Calculated properties

According to HSE06, K2Cr2PuS6 (C2/m) has a calculated direct band gap of 2.32 eV.